At the r2SCAN level, interstitial H in non-crystalline In-W oxide of metal ratio In:W = 14:1 (-1 charge state, H–In bond lengths 1.72 Å and 1.86 Å, shortest H···O distance 2.45 Å) (remark: a learned potential made the glass; this method's wavenumbers just missed their lab check) shows a highest harmonic vibrational frequency of H of 2063 cm-1 and a Q<sub>B</sub>(H) of -0.40 e.
According to PBEsol on rescaled r2SCAN geometries, an unsupported Ø 1.14 nm nanowire with [110] axial orientation, made of titanium monoaluminide (P4/mmm) (Miller indices of the 4-atom cell, 18 atoms per periodic unit, composition Al<sub>9</sub>Ti<sub>9</sub>) (remark: not checked against measurements) has a per-atom excess energy E<sub>exc</sub> vs. bulk (0 K) of 0.752 eV/atom and an excess energy per unit nominal surface area at 0 K of 2.17 J m-2.
According to r2SCAN+rVV10, initially bare ZrN(100), after replacing 7.2 N per nm² by O (0.84 nm² cell) (remark: from a provisional projection) has a mean ICOHP for O-Zr pairs where the added O binds to 5 Zr of -2.68 eV and an ICOBI_avg (O–Zr) for added O with 5 O–Zr bonds of 0.35.
At the r2SCAN+rVV10 level, the etch step (*N)2SiF2 + H2O(g) → (*N)SiF2(OH) + *NH (H2O breaking the Si-N back bond; once the site has reacted with 1 HF; the site also has a dative bond to *NH2) on (0001) surface of β-Si<sub>3</sub>N<sub>4</sub> terminated by F (6.0 nm⁻²) and NH (6.0 nm⁻²) (1.50 nm² supercell) (remark: charges from the smooth valence density) shows a total QTAIM charge of the gas-derived atoms at the transition state of -0.12 e.
According to transition-state theory with Eckart tunneling on PW6B95-D3(BJ)//ωB97X-D3(BJ), the oxidative addition Ir(CH<sub>2</sub>CHCH<sub>2</sub>)(CO)<sub>2</sub>(g) + CH<sub>3</sub>OH(g) → IrH(CH<sub>2</sub>CHCH<sub>2</sub>)(CH<sub>3</sub>O)(CO)<sub>2</sub>(g) (remark: the same calculation in ωB97M-V missed its lab check on rates; may be far slower at low pressure) has a log₁₀[k<sub>∞</sub>(100 °C)/(cm³ molec⁻¹ s⁻¹)] of -34.7, a log₁₀[k<sub>∞</sub>(200 °C)/(cm³ molec⁻¹ s⁻¹)] of -30.6, a log₁₀[k<sub>∞</sub>(300 °C)/(cm³ molec⁻¹ s⁻¹)] of -27.8 and a log₁₀[k<sub>∞</sub>(400 °C)/(cm³ molec⁻¹ s⁻¹)] of -25.8.
According to r2SCAN on r2SCAN+rVV10 geometries, a free-standing (111) film of 8 cation layers cut from polar orthorhombic (Pca21) HfO2 (polar axis c, with 4 × (O replaced by 2 F) on each face per 45 Å² cell) (remark: not checked against measurements) has a ΔE<sub>vac</sub> (P+ surface minus P− surface) of -1.93 eV.
According to optB86b-vdW, a bilayer of BiTeI (I-Bi-Te from the bottom) on BiTeI (Te-Bi-I from the bottom) sliding from AbC AcB to AbC BaC stacking (site order: bottom to top, uppercase = anion) (remark: not checked against measurements; sensitive to the choice of valence shells) has an interlayer binding energy E<sub>b</sub> of 16.37 meV/Å², a sliding energy barrier of 17.92 meV per unit cell, a sliding energy barrier per unit area of 1.098 meV/Å² and an ideal interlayer shear strength of 222 MPa.
According to rev-vdW-DF2, the band of the scissor of CH2 bonded to C and Ir (mixed with the C-C stretch of CH2 bonded to C and Ir; one mode per cell) at the reacting site after the step Pt(MeCp)Me3 → C9H15Pt* + H* (Pt(MeCp)Me3 dissociates at a C-H bond of the ring's methyl) on clean Ir(111) surface (1.0 nm² supercell) (remark: such values missed their lab check in r2SCAN+rVV10; the product may have lower forms) has a band position (harmonic approximation) of 1425 cm-1.
At the r2SCAN ΔSCF on r2SCAN+rVV10 geometries level, a surface Co atom (bonded to 9 Co, and to C of the adsorbate; 0.1 Å above the adsorbate-free surface's top heavy atom; one of 3 alike) beside intact adsorbed CO on bare Co(0001) (coverage 1.19 per nm²) (remark: its calibration, in a metal, may not carry over; about the mean of a spin-split line) shows a binding energy of the Co 2p3/2 photoemission line (zero at the Fermi level, calibrated using one measured line) of 778.33 eV.
According to RPBE on r2SCAN geometries, Be dissolved in moly disilicide (I4/mmm) (rich limits from the elemental reference phases or the onset of spontaneous vacancy formation, neglecting secondary compound phases) (remark: not checked against measurements; may not be converged with the cell's size; this route is in doubt) has a Q<sub>int</sub> (equilibrium, Mo-rich, from the most stable site) of 5.03 eV and a Q<sub>int</sub> (equilibrium, Si-rich, from the most stable site) of 4.34 eV.
According to r2SCAN on HSE06 geometries, Sc on Al's site next to Si on Al's site in wurtzite AlN (P63mc) (charge 0, spin 1/2, about C1 symmetry, nucleus: Al with 4 N at 1.90 to 1.94 Å, 2.94 Å from the atom with the most spin) (remark: the isotropic part lacks core polarization) has a ²⁷Al isotropic hyperfine coupling constant of 42.4 MHz and a ²⁷Al anisotropic hyperfine constant b (A∥ = a + 2b) of 11.4 MHz.
According to optB88-vdW//rev-vdW-DF2, SiH<sub>3</sub>F adsorbed on the Si-terminated HfSi(210) surface (b < c < a) (remark: the same calculation in rev-vdW-DF2 missed its lab check on binding energies) has a ΔG<sub>ads</sub> (harmonic approximation, 200 °C, 10 Pa) of -0.10 eV, a ΔG<sub>ads</sub> (harmonic approximation, 300 °C, 10 Pa) of 0.16 eV and a ΔG<sub>ads</sub> (harmonic approximation, 400 °C, 10 Pa) of 0.41 eV.
According to G0W0@ωB97X-D3(BJ)//ωB97X-D3(BJ), gaseous CoF(OH) (name: fluoro(hydroxo)cobalt) (remark: not checked against measurements) has a vertical ionization energy from occupied level 13 (counted from the HOMO, degenerate levels as one) of 15.0 eV, a vertical ionization energy from occupied level 14 (counted from the HOMO, degenerate levels as one) of 15.6 eV, a vertical ionization energy from occupied level 15 (counted from the HOMO, degenerate levels as one) of 15.9 eV, a vertical ionization energy from occupied level 16 (counted from the HOMO, degenerate levels as one) of 17.0 eV, a vertical ionization energy from occupied level 17 (counted from the HOMO, degenerate levels as one) of 17.6 eV and a vertical ionization energy from occupied level 18 (counted from the HOMO, degenerate levels as one) of 30.5 eV.
At the HSE06 level, N on O's site next to N on O's site in cubic Sc2O3 (Ia-3) (in its lowest form at each charge) (remark: the supercell may bias an open shell's anisotropy; not checked against measurements) shows an ε(+2/+1) − E<sub>VBM</sub> at ΔV/V = -1.5% (hydrostatic) of 2.692 eV, an ε(+2/+1) − E<sub>VBM</sub> at ΔV/V = +1.5% (hydrostatic) of 2.813 eV, a charge transition level ε(+2/+1) relative to the VBM at -2% biaxial strain in the (001) plane, most favorable defect orientation of 2.507 eV, a charge transition level ε(+2/+1) relative to the VBM at +2% biaxial strain in the (001) plane, most favorable defect orientation of 2.720 eV, an ε(+2/+1) − E<sub>VBM</sub> for the lowest-energy orientation under [110] uniaxial stress at -1% strain of 2.706 eV and an ε(+2/+1) − E<sub>VBM</sub> for the lowest-energy orientation under [110] uniaxial stress at +1% strain of 2.745 eV.
At the RPBE//rev-vdW-DF2 level, CH<sub>3</sub>N(CH<sub>2</sub>)CH<sub>2</sub>CH<sub>2</sub>N(CH<sub>3</sub>)CH<sub>3</sub> ligand loss, Co(CH<sub>3</sub>N(CH<sub>2</sub>)CH<sub>2</sub>CH<sub>2</sub>N(CH<sub>3</sub>)CH<sub>3</sub>)Cl<sub>2</sub>* → CoCl<sub>2</sub>* + CH<sub>3</sub>N(CH<sub>2</sub>)CH<sub>2</sub>CH<sub>2</sub>N(CH<sub>3</sub>)CH<sub>3</sub>*, on the Co/Si-terminated (110) face of CoSi<sub>2</sub> (remark: the top lies below the separated reactants or products) shows an intrinsic activation energy of the surface step, from the adsorbed reactant of -0.02 eV.
At the rev-vdW-DF2 level, the reaction Ni(iPr-amd)2(g) + Al(CH3CH(CH2)CH3)3(g) → NiAl(s) + HiPr-amd(g) + 2 CH3C(CH2)CH3(g) + CH3CHCH2(g) + 2 CH3CCH(g) + CH3CN(g) + HCN(g) + 9/2 H2(g) (HiPr-amd: N,N'-diisopropylacetamidine, iPr-amd: N,N'-diisopropylacetamidinate) (remark: this method missed its lab check, putting depositions too far uphill) shows a ΔE<sub>el</sub> for the reaction of 8.29 eV, a thermodynamic driving force as ΔG of reaction at 200 °C, each gas at 1 bar of -0.91 eV, a thermodynamic driving force as ΔG of reaction at 300 °C, each gas at 1 bar of -2.52 eV and a thermodynamic driving force as ΔG of reaction at 400 °C, each gas at 1 bar of -4.13 eV.
According to r2SCAN, Mn on W's site in W2C (P-31m) (remark: not checked against measurements) has a solution energy of Mn relative to bulk Mn and bulk W of -0.22 eV.
At the r2SCAN level, interstitial H in amorphous In-W oxide (In:W = 5:1) (charge +1, as a hydroxyl whose O is bonded to In at 2.18 Å, In at 2.25 Å, In at 2.31 Å, with the next O 1.59 Å from H) (remark: a learned potential made the glass; this method's wavenumbers just missed their lab check) shows a harmonic O–H bond-stretching wavenumber of 2860 cm-1, a r(O–H) of 1.008 Å and a Q<sub>B</sub>(H) of 0.63 e.
At the PBE0-D3(BJ)/SMD//B3LYP-D4 level, rupture of the Ga–O bond of Ga(OH)<sub>2</sub>(H<sub>2</sub>O)-OGa(OH)<sub>2</sub>(H<sub>2</sub>O) (a molecular model of Ga<sub>2</sub>O<sub>3</sub>) on attack by acetic acid in water (explicit solvation by 3 further H2O, 1 mol dm⁻³ etchant, mechanism in which the metal first coordinates the new ligand) (remark: this method missed its lab check; includes the metal's uptake of water; the metal may hold too few waters; forms with a further bridge, which can be much lower, were left out) shows a G(product complex) − G(separated reactants) at 25 °C of -14.4 kJ mol⁻¹.
At the r2SCAN molecular dynamics level, one impact of a neutral 15 eV Ar atom on pristine Si<sub>0.5</sub>Ge<sub>0.5</sub>(100) in the p(2×2) asymmetric-dimer configuration (incident along the normal, aimed at a point 0.1 Å from the highest atom, which is Ge, on a line that passes 0.09 Å from Ge at the top and 1.84 Å from Ge 1.7 Å below the top, slab at 0 K, depths below the host's highest atom, negative above it) (remark: one trajectory, not a mean) shows an instantaneous projectile kinetic energy (t = 78.2 fs) of 0.92 eV.
According to r2SCAN, an O atom (bonded to 1 In and 3 Zn; 3.87 Å from the defect) at interstitial H (charge -1; as H on metal; nearest metals Zn at 1.6 Å, Zn at 1.8 Å, Zn at 2.2 Å, Zn at 3.3 Å and Zn at 3.3 Å) in a-In-Zn-O (cation ratio In:Zn = 1:5) (remark: not checked against measurements; a learned potential made the glass; usually not the lowest form at this charge; includes a lasting rearrangement of the glass; without the cell's charged background, about 0.2 eV higher per unit of positive charge; with the core hole its sign may differ) has an initial-state O 1s core-level binding energy shift relative to the O average in the defect-free film of -0.01 eV and an initial-state O 1s core-level binding energy shift relative to the same atom in the defect-free structure of 0.01 eV.
According to r2SCAN-D4//ωB97X-D3(BJ), the gas-phase dissociative electron attachment e⁻ + NiMe2(tmeda) → NiMe2⁻ + tmeda (tmeda: tetramethylethylenediamine) (remark: not checked against measurements) has a thermochemical threshold at 0 K of 0.61 eV.
At the rev-vdW-DF2//r2SCAN+rVV10 level, a neutral Te atom on As's site in clean GaAs(001) with the c(4×4)β reconstruction (surface cell area 1.28 nm²) (remark: r2SCAN+rVV10 missed its lab check; may include the trapping of the dopant's carrier) shows an energy of the substituent in the top layer relative to layer 8 (negative if favourable) of -0.54 eV, a segregation energy from the eighth atomic layer to the second atomic layer (a fourfold site next to two anions) (negative if favourable) of -0.27 eV, a segregation energy from the eighth atomic layer to the second atomic layer (a threefold site next to one anion) (negative if favourable) of -0.90 eV, a segregation energy to the fourth atomic layer, referenced to the eighth layer (negative if favorable) of -0.36 eV and a segregation energy from the eighth atomic layer to the sixth atomic layer (negative if favourable) of -0.12 eV.
According to RPBE on rescaled r2SCAN geometries, an unsupported Ø 0.61 nm nanowire with [111] axial orientation, made of tantalum(IV) carbide (Fm-3m) (20-atom Ta<sub>10</sub>C<sub>10</sub> repeat unit, axial transport at 300 K) (remark: not checked against measurements) has a ballistic conductance of 1.31 G₀, a G<sub>ballistic</sub>/A of 0.348 ×10¹⁵ S/m², a ballistic conductance per unit area relative to bulk of 0.311, a (σ/τ)/(σ/τ)_bulk at equal constant τ of 0.0641 and a ratio of majority-spin to total ballistic conductance of 66 %.